Simulation summary

[r2SCAN+rVV10] BaAuN (space group C2/m): absolute local spin moment on N including SOC = 0.22 μ_B
[hybrid DFT (HSE06)] Ca3Sn2Zn (space group Pnma): theoretical electronic band gap = 0.0 eV